## monoclinic (P21/c) HfO2 with Mg on 3.12% of the cation sites and Mo on 3.12% of the cation sites, stress-free, one quasi-random Hf30MgMoO64 cell
r²SCAN+rVV10 results
average QTAIM atomic charge of Mg: 1.78 e
average QTAIM atomic charge of Hf: 2.72 e
average QTAIM atomic charge of Mo: 2.85 e
average QTAIM atomic charge of O: -1.35 e